Relaxed structures from a DFT study of HCOO adsorbed on Ir(111) precovered with 1.9 acac per nm²

They can include metastable forms and reference structures, such as a clean host or a free molecule. Learned potentials proposed many of the starting structures, and made any amorphous part.

A slab (C16H22Ir150O8), relaxed in rev-vdW-DF2 with the first 100 atoms held:
196
Lattice="13.643 0 0 -6.8215 11.8152 0 0 0 30" pbc="T T F"
Ir 1.364 0.788 6
Ir 4.093 0.788 6
Ir 6.821 0.788 6
Ir 9.55 0.788 6
Ir 12.279 0.788 6
Ir 0 3.151 6
Ir 2.729 3.151 6
Ir 5.457 3.151 6
Ir 8.186 3.151 6
Ir 10.914 3.151 6
Ir -1.364 5.514 6
Ir 1.364 5.514 6
Ir 4.093 5.514 6
Ir 6.822 5.514 6
Ir 9.55 5.514 6
Ir -2.729 7.877 6
Ir 0 7.877 6
Ir 2.729 7.877 6
Ir 5.457 7.877 6
Ir 8.186 7.877 6
Ir -4.093 10.24 6
Ir -1.364 10.24 6
Ir 1.364 10.24 6
Ir 4.093 10.24 6
Ir 6.822 10.24 6
Ir 0 0 8.228
Ir 2.729 0 8.228
Ir 5.457 0 8.228
Ir 8.186 0 8.228
Ir 10.914 0 8.228
Ir -1.364 2.363 8.228
Ir 1.364 2.363 8.228
Ir 4.093 2.363 8.228
Ir 6.822 2.363 8.228
Ir 9.55 2.363 8.228
Ir -2.729 4.726 8.228
Ir 0 4.726 8.228
Ir 2.729 4.726 8.228
Ir 5.457 4.726 8.228
Ir 8.186 4.726 8.228
Ir -4.093 7.089 8.228
Ir -1.364 7.089 8.228
Ir 1.364 7.089 8.228
Ir 4.093 7.089 8.228
Ir 6.821 7.089 8.228
Ir -5.457 9.452 8.228
Ir -2.729 9.452 8.228
Ir 0 9.452 8.228
Ir 2.729 9.452 8.228
Ir 5.457 9.452 8.228
Ir 0 1.575 10.456
Ir 2.729 1.575 10.456
Ir 5.457 1.575 10.456
Ir 8.186 1.575 10.456
Ir 10.914 1.575 10.456
Ir -1.364 3.938 10.456
Ir 1.364 3.938 10.456
Ir 4.093 3.938 10.456
Ir 6.822 3.938 10.456
Ir 9.55 3.938 10.456
Ir -2.729 6.301 10.456
Ir 0 6.301 10.456
Ir 2.729 6.301 10.456
Ir 5.457 6.301 10.456
Ir 8.186 6.301 10.456
Ir -4.093 8.665 10.456
Ir -1.364 8.665 10.456
Ir 1.364 8.665 10.456
Ir 4.093 8.665 10.456
Ir 6.821 8.665 10.456
Ir -5.457 11.027 10.456
Ir -2.729 11.027 10.456
Ir 0 11.027 10.456
Ir 2.729 11.027 10.456
Ir 5.457 11.027 10.456
Ir 1.364 0.788 12.684
Ir 4.093 0.788 12.684
Ir 6.821 0.788 12.684
Ir 9.55 0.788 12.684
Ir 12.279 0.788 12.684
Ir 0 3.151 12.684
Ir 2.729 3.151 12.684
Ir 5.457 3.151 12.684
Ir 8.186 3.151 12.684
Ir 10.914 3.151 12.684
Ir -1.364 5.514 12.684
Ir 1.364 5.514 12.684
Ir 4.093 5.514 12.684
Ir 6.822 5.514 12.684
Ir 9.55 5.514 12.684
Ir -2.729 7.877 12.684
Ir 0 7.877 12.684
Ir 2.729 7.877 12.684
Ir 5.457 7.877 12.684
Ir 8.186 7.877 12.684
Ir -4.093 10.24 12.684
Ir -1.364 10.24 12.684
Ir 1.364 10.24 12.684
Ir 4.093 10.24 12.684
Ir 6.822 10.24 12.684
Ir 0.003 0.002 14.878
Ir 2.742 0.016 14.91
Ir 5.455 0.011 14.904
Ir 9.54 2.349 14.9
Ir 1.373 2.371 14.945
Ir 4.092 2.36 14.919
Ir 6.824 2.351 14.93
Ir 12.269 2.357 14.886
Ir 0.004 4.724 14.898
Ir 2.716 4.722 14.915
Ir 5.465 4.721 14.879
Ir 8.199 4.72 14.943
Ir 10.899 4.727 14.921
Ir -4.085 7.09 14.919
Ir -1.37 7.075 14.926
Ir 1.362 7.083 14.899
Ir 4.084 7.083 14.89
Ir 6.843 7.078 14.926
Ir 5.457 9.448 14.887
Ir -5.449 9.455 14.879
Ir -2.716 9.464 14.883
Ir 0.016 9.458 14.934
Ir 2.716 9.45 14.934
Ir 1.353 11.808 14.944
Ir 4.076 11.813 14.911
Ir -1.35 3.925 17.036
Ir -1.382 8.649 17.044
Ir 2.698 1.55 17.125
Ir -0.029 1.55 17.059
Ir 8.182 1.565 17.148
Ir 1.38 3.933 17.132
Ir 9.568 3.933 17.109
Ir 4.121 3.988 17.066
Ir 6.797 3.951 17.073
Ir -2.733 6.317 17.135
Ir -0.008 6.284 17.13
Ir 5.453 6.302 17.075
Ir 8.169 6.326 17.147
Ir -4.095 8.712 17.059
Ir 1.393 8.666 17.105
Ir 4.153 8.662 17.053
Ir 6.83 8.688 17.073
Ir -5.464 11.014 17.07
Ir -0.016 11.002 17.103
Ir 2.771 11.018 17.12
Ir 5.489 11.028 17.07
Ir 5.437 1.623 17.16
Ir 10.931 1.593 17.179
Ir 2.745 6.315 17.192
Ir -2.712 11.011 17.187
O 1.802 8.286 19.043
C 10.202 2.175 19.122
O 10.008 3.539 19.058
C 1.975 6.923 19.127
O -0.528 10.866 19.059
C -1.82 11.36 19.126
C 5.123 1.101 19.202
C 8.782 1.51 19.195
O 2.811 1.713 19.219
O 1.084 3.96 19.233
O -2.926 6.34 19.244
C 0.548 6.294 19.181
O 2.578 11.017 19.196
O 8.43 6.268 19.253
H -0.113 6.982 19.731
C 8.868 0.175 19.794
H 6.021 1.353 19.787
C 3.947 1.751 19.768
H 8.138 2.176 19.793
C 0.519 4.959 19.764
C 9.574 6.277 19.792
H 12.158 2.307 20.01
H 3.886 7.081 20.112
H -2.581 9.591 20.089
C 11.195 1.823 20.219
C -2.591 10.68 20.247
H 11.366 0.739 20.279
H 3.108 5.485 20.303
C 2.926 6.568 20.26
H -3.636 11.019 20.285
H -1.27 4.874 20.873
H 9.578 6.235 20.897
H 4.757 3.304 20.964
C 4.047 2.467 21.08
C -0.19 4.74 21.063
H 10.818 2.19 21.194
H 2.492 6.906 21.22
H -2.101 10.894 21.217
C 1.621 11.756 21.21
H 7.378 0.197 21.312
H 3.068 2.856 21.386
H -0.008 3.729 21.448
H 1.771 10.704 21.481
H 0.106 5.501 21.801
H 9.009 0.6 21.887
H 4.457 1.802 21.855

A slab (C16H22Ir150O8), relaxed in rev-vdW-DF2 with the first 100 atoms held:
196
Lattice="13.643 0 0 -6.8215 11.8152 0 0 0 30" pbc="T T F"
Ir 1.364 0.788 6
Ir 4.093 0.788 6
Ir 6.821 0.788 6
Ir 9.55 0.788 6
Ir 12.279 0.788 6
Ir 0 3.151 6
Ir 2.729 3.151 6
Ir 5.457 3.151 6
Ir 8.186 3.151 6
Ir 10.914 3.151 6
Ir -1.364 5.514 6
Ir 1.364 5.514 6
Ir 4.093 5.514 6
Ir 6.822 5.514 6
Ir 9.55 5.514 6
Ir -2.729 7.877 6
Ir 0 7.877 6
Ir 2.729 7.877 6
Ir 5.457 7.877 6
Ir 8.186 7.877 6
Ir -4.093 10.24 6
Ir -1.364 10.24 6
Ir 1.364 10.24 6
Ir 4.093 10.24 6
Ir 6.822 10.24 6
Ir 0 0 8.228
Ir 2.729 0 8.228
Ir 5.457 0 8.228
Ir 8.186 0 8.228
Ir 10.914 0 8.228
Ir -1.364 2.363 8.228
Ir 1.364 2.363 8.228
Ir 4.093 2.363 8.228
Ir 6.822 2.363 8.228
Ir 9.55 2.363 8.228
Ir -2.729 4.726 8.228
Ir 0 4.726 8.228
Ir 2.729 4.726 8.228
Ir 5.457 4.726 8.228
Ir 8.186 4.726 8.228
Ir -4.093 7.089 8.228
Ir -1.364 7.089 8.228
Ir 1.364 7.089 8.228
Ir 4.093 7.089 8.228
Ir 6.821 7.089 8.228
Ir -5.457 9.452 8.228
Ir -2.729 9.452 8.228
Ir 0 9.452 8.228
Ir 2.729 9.452 8.228
Ir 5.457 9.452 8.228
Ir 0 1.575 10.456
Ir 2.729 1.575 10.456
Ir 5.457 1.575 10.456
Ir 8.186 1.575 10.456
Ir 10.914 1.575 10.456
Ir -1.364 3.938 10.456
Ir 1.364 3.938 10.456
Ir 4.093 3.938 10.456
Ir 6.822 3.938 10.456
Ir 9.55 3.938 10.456
Ir -2.729 6.301 10.456
Ir 0 6.301 10.456
Ir 2.729 6.301 10.456
Ir 5.457 6.301 10.456
Ir 8.186 6.301 10.456
Ir -4.093 8.665 10.456
Ir -1.364 8.665 10.456
Ir 1.364 8.665 10.456
Ir 4.093 8.665 10.456
Ir 6.821 8.665 10.456
Ir -5.457 11.027 10.456
Ir -2.729 11.027 10.456
Ir 0 11.027 10.456
Ir 2.729 11.027 10.456
Ir 5.457 11.027 10.456
Ir 1.364 0.788 12.684
Ir 4.093 0.788 12.684
Ir 6.821 0.788 12.684
Ir 9.55 0.788 12.684
Ir 12.279 0.788 12.684
Ir 0 3.151 12.684
Ir 2.729 3.151 12.684
Ir 5.457 3.151 12.684
Ir 8.186 3.151 12.684
Ir 10.914 3.151 12.684
Ir -1.364 5.514 12.684
Ir 1.364 5.514 12.684
Ir 4.093 5.514 12.684
Ir 6.822 5.514 12.684
Ir 9.55 5.514 12.684
Ir -2.729 7.877 12.684
Ir 0 7.877 12.684
Ir 2.729 7.877 12.684
Ir 5.457 7.877 12.684
Ir 8.186 7.877 12.684
Ir -4.093 10.24 12.684
Ir -1.364 10.24 12.684
Ir 1.364 10.24 12.684
Ir 4.093 10.24 12.684
Ir 6.822 10.24 12.684
Ir -0.003 0.015 14.946
Ir 2.724 0.01 14.927
Ir 5.449 0.006 14.89
Ir 8.186 0 14.878
Ir 10.928 0.003 14.939
Ir 1.37 2.343 14.934
Ir 4.095 2.367 14.906
Ir 6.813 2.375 14.915
Ir 9.551 2.364 14.912
Ir 12.27 2.36 14.908
Ir -0.002 4.709 14.883
Ir 2.74 4.737 14.929
Ir 5.46 4.723 14.907
Ir 8.182 4.713 14.938
Ir 10.906 4.707 14.903
Ir -4.091 7.103 14.903
Ir -1.362 7.08 14.877
Ir 1.37 7.082 14.917
Ir 4.086 7.084 14.896
Ir 6.826 7.101 14.885
Ir -2.744 9.443 14.914
Ir 0.014 9.442 14.92
Ir 2.724 9.45 14.913
Ir -5.464 9.461 14.9
Ir 5.465 9.475 14.904
Ir 1.375 3.965 17.045
Ir 8.178 6.298 17.041
Ir 2.732 1.544 17.12
Ir 8.155 1.526 17.064
Ir 0.024 1.606 17.106
Ir 6.825 3.926 17.131
Ir 4.104 3.959 17.142
Ir 9.556 3.97 17.116
Ir -2.693 6.29 17.062
Ir -0.029 6.28 17.061
Ir 2.734 6.316 17.141
Ir 5.466 6.334 17.056
Ir -4.055 8.62 17.131
Ir -1.352 8.646 17.063
Ir 4.125 8.665 17.054
Ir -5.457 11.01 17.132
Ir -2.708 10.989 17.054
Ir -0.004 11.028 17.073
Ir 2.697 11.03 17.073
Ir 5.431 11.01 17.135
Ir 5.446 1.55 17.194
Ir 10.859 1.578 17.153
Ir -1.343 3.937 17.182
Ir 6.841 8.637 17.181
Ir 1.358 8.67 17.152
O 3.277 1.354 19.062
C 4.544 1.895 19.134
O -0.122 2.145 19.055
C -1.201 3.007 19.124
O -4.633 8.419 19.06
C 7.745 8.955 19.125
C 11.154 2.123 19.192
C 4.374 3.446 19.189
O 9.464 3.813 19.21
O 6.662 4.156 19.232
C -5.745 10.513 19.178
O 5.59 11.13 19.246
O 2.641 6.493 19.271
O 1.492 8.472 19.267
H 3.45 3.672 19.744
H -4.826 10.758 19.735
H 11.382 1.209 19.758
C 10.012 2.822 19.766
C 5.518 4.137 19.77
C 2.062 7.485 19.812
C 6.728 11.126 19.796
H 5.385 0.165 20.107
H -0.059 4.557 20.085
H 6.94 7.199 20.055
C -1.003 4.017 20.244
C 6.949 8.283 20.235
C 5.34 1.252 20.259
H 6.367 1.643 20.296
H -1.823 4.748 20.282
H 5.912 8.645 20.272
H 4.655 5.673 20.933
H 2.06 7.488 20.92
H 9.099 1.363 21.003
H 0.679 0.77 21.095
C 9.468 2.398 21.095
C 5.364 4.84 21.082
H 4.837 1.452 21.225
H -0.942 3.486 21.213
H 7.441 8.47 21.208
C 6.848 11.699 21.17
H 8.649 3.057 21.408
H 6.325 5.231 21.438
H 12.691 0.181 21.566
H 4.914 4.168 21.829
H -6.306 10.982 21.846
H 10.267 2.388 21.854

A slab (C16H22Ir150O8), relaxed in rev-vdW-DF2 with the first 100 atoms held:
196
Lattice="13.643 0 0 -6.8215 11.8152 0 0 0 30" pbc="T T F"
Ir 1.364 0.788 6
Ir 4.093 0.788 6
Ir 6.821 0.788 6
Ir 9.55 0.788 6
Ir 12.279 0.788 6
Ir 0 3.151 6
Ir 2.729 3.151 6
Ir 5.457 3.151 6
Ir 8.186 3.151 6
Ir 10.914 3.151 6
Ir -1.364 5.514 6
Ir 1.364 5.514 6
Ir 4.093 5.514 6
Ir 6.822 5.514 6
Ir 9.55 5.514 6
Ir -2.729 7.877 6
Ir 0 7.877 6
Ir 2.729 7.877 6
Ir 5.457 7.877 6
Ir 8.186 7.877 6
Ir -4.093 10.24 6
Ir -1.364 10.24 6
Ir 1.364 10.24 6
Ir 4.093 10.24 6
Ir 6.822 10.24 6
Ir 0 0 8.228
Ir 2.729 0 8.228
Ir 5.457 0 8.228
Ir 8.186 0 8.228
Ir 10.914 0 8.228
Ir -1.364 2.363 8.228
Ir 1.364 2.363 8.228
Ir 4.093 2.363 8.228
Ir 6.822 2.363 8.228
Ir 9.55 2.363 8.228
Ir -2.729 4.726 8.228
Ir 0 4.726 8.228
Ir 2.729 4.726 8.228
Ir 5.457 4.726 8.228
Ir 8.186 4.726 8.228
Ir -4.093 7.089 8.228
Ir -1.364 7.089 8.228
Ir 1.364 7.089 8.228
Ir 4.093 7.089 8.228
Ir 6.821 7.089 8.228
Ir -5.457 9.452 8.228
Ir -2.729 9.452 8.228
Ir 0 9.452 8.228
Ir 2.729 9.452 8.228
Ir 5.457 9.452 8.228
Ir 0 1.575 10.456
Ir 2.729 1.575 10.456
Ir 5.457 1.575 10.456
Ir 8.186 1.575 10.456
Ir 10.914 1.575 10.456
Ir -1.364 3.938 10.456
Ir 1.364 3.938 10.456
Ir 4.093 3.938 10.456
Ir 6.822 3.938 10.456
Ir 9.55 3.938 10.456
Ir -2.729 6.301 10.456
Ir 0 6.301 10.456
Ir 2.729 6.301 10.456
Ir 5.457 6.301 10.456
Ir 8.186 6.301 10.456
Ir -4.093 8.665 10.456
Ir -1.364 8.665 10.456
Ir 1.364 8.665 10.456
Ir 4.093 8.665 10.456
Ir 6.821 8.665 10.456
Ir -5.457 11.027 10.456
Ir -2.729 11.027 10.456
Ir 0 11.027 10.456
Ir 2.729 11.027 10.456
Ir 5.457 11.027 10.456
Ir 1.364 0.788 12.684
Ir 4.093 0.788 12.684
Ir 6.821 0.788 12.684
Ir 9.55 0.788 12.684
Ir 12.279 0.788 12.684
Ir 0 3.151 12.684
Ir 2.729 3.151 12.684
Ir 5.457 3.151 12.684
Ir 8.186 3.151 12.684
Ir 10.914 3.151 12.684
Ir -1.364 5.514 12.684
Ir 1.364 5.514 12.684
Ir 4.093 5.514 12.684
Ir 6.822 5.514 12.684
Ir 9.55 5.514 12.684
Ir -2.729 7.877 12.684
Ir 0 7.877 12.684
Ir 2.729 7.877 12.684
Ir 5.457 7.877 12.684
Ir 8.186 7.877 12.684
Ir -4.093 10.24 12.684
Ir -1.364 10.24 12.684
Ir 1.364 10.24 12.684
Ir 4.093 10.24 12.684
Ir 6.822 10.24 12.684
Ir -0.002 0.003 14.91
Ir 2.733 0.019 14.901
Ir 5.456 0.013 14.897
Ir 8.185 0.004 14.883
Ir 10.929 0.004 14.912
Ir 1.373 2.347 14.938
Ir 4.094 2.371 14.908
Ir 6.815 2.378 14.916
Ir 9.555 2.366 14.895
Ir 12.281 2.355 14.905
Ir -2.715 4.723 14.921
Ir -0.015 4.704 14.909
Ir 2.728 4.732 14.933
Ir 5.456 4.719 14.909
Ir 8.179 4.735 14.943
Ir -4.084 7.087 14.896
Ir -1.368 7.094 14.902
Ir 1.36 7.086 14.914
Ir 4.077 7.082 14.891
Ir 6.837 7.077 14.899
Ir -5.445 9.447 14.885
Ir -2.718 9.441 14.911
Ir 2.712 9.452 14.903
Ir 5.458 9.472 14.905
Ir -0.002 9.44 14.954
Ir -0.004 6.274 17.046
Ir 5.434 6.335 17.044
Ir 4.108 8.672 17.043
Ir 6.798 8.676 17.045
Ir 2.718 1.535 17.13
Ir -0.001 1.558 17.147
Ir 8.182 1.559 17.076
Ir 1.353 3.944 17.062
Ir 6.827 3.915 17.131
Ir 9.537 3.933 17.05
Ir -1.373 3.964 17.134
Ir 4.095 3.957 17.142
Ir -2.723 6.311 17.126
Ir 2.722 6.312 17.142
Ir 8.138 6.315 17.111
Ir -1.366 8.688 17.138
Ir 1.375 8.685 17.143
Ir -5.444 10.996 17.052
Ir -2.744 11.003 17.058
Ir 5.43 11.015 17.138
Ir 0.008 11.062 17.073
Ir 2.711 11.052 17.072
Ir 5.438 1.551 17.198
Ir 10.895 1.596 17.178
Ir -4.126 8.656 17.181
O 3.276 1.377 19.08
C 4.549 1.912 19.142
C 11.616 2.189 19.13
O -1.881 3.564 19.066
O 8.26 6.875 19.053
C -4.279 7.7 19.125
C -0.596 1.581 19.194
C 4.393 3.462 19.199
O 6.694 4.135 19.216
C -3.026 6.778 19.178
O -1.296 8.434 19.236
O 5.727 11.049 19.25
O 2.657 6.5 19.269
O 1.577 8.516 19.255
H 0.054 2.278 19.746
C 5.545 4.171 19.745
H -3.282 5.853 19.718
C -1.85 7.42 19.75
C 13.122 0.24 19.76
H 3.475 3.704 19.759
C 2.137 7.526 19.804
H 5.388 0.177 20.109
H 9.693 2.31 20.095
H 8.267 9.27 20.09
C 10.658 1.805 20.246
C -4.441 8.714 20.244
H 10.485 0.72 20.271
C 5.351 1.265 20.261
H 6.38 1.648 20.291
H -3.605 9.428 20.271
H 1.33 0.225 20.773
H 4.641 5.748 20.814
H -0.907 5.868 20.83
H 2.185 7.561 20.91
C 0.268 0.028 21.014
C 5.403 4.972 21
C -1.277 6.891 21.027
H 4.857 1.469 21.23
H 11.076 2.131 21.217
H -4.503 8.185 21.215
H 6.356 5.442 21.269
H -0.459 7.526 21.384
H 6.978 10.819 21.385
H -0.026 0.756 21.785
H 5.027 4.341 21.821
H -2.062 6.8 21.794
